Computed values

In2 Sn1 Sr1 Zn1(100) surface (space group I4mm, no. 107), film 4.7 angstroms in thickness by HSE06 => work function 3.9 eV
Co1 Ni2 Ru1 Si8 (space group Fmmm, no. 69), Al-for-Ni substitution, 1-in-4 replacement by r2SCAN => lattice constant a 7.853 Å, lattice constant b 7.844 Å, lattice constant c 10.70 Å, mean distance from the doped site to its 8 nearest neighbours 2.517 Å, change in volume per atom 3.430 %
Ba6 Bi1 Ga1 Sb1 (space group P-6, no. 174) by HSE06 (remark: doubtful: it includes the strain energy of another functional's geometry) => formation energy -0.7 eV/atom
Ge2 Si3 Sn1 (space group Pm, no. 6), neutral Sn-on-Si antisite (site 3 of 6), 24 atoms/cell by HSE06 => calculated widest gap near the Fermi level 0.572 eV, calculated gap between filled and empty levels 0.572 eV
La10 O3 Sn4 (space group I4/mmm, no. 139), neutral La vacancy (site 3 of 4), 34-atom simulation cell, with respect to the elemental phases by r2SCAN => formation energy 2.5 eV
Ca1 Cu2 S2(11-20) surface (space group P-3m1, no. 164), film 3.8 angstroms in thickness by r2SCAN+D4 => surface energy 0.7 J/m2
Ag1 Hf1 Zr2 (space group P4/mmm, no. 123) by r2SCAN+D3(BJ)-ATM => density of states within about 0.2 eV of the Fermi level 0.712 states/eV per atom
Co1 Ni3 Pd1(010) surface (space group Cm, no. 8), film 3.8 angstroms in thickness by HSE06 (remark: doubtful: the cells may be in different spin or electronic states, so their differences needn't come from the stated change) => magnetic moment 1.0 μB/atom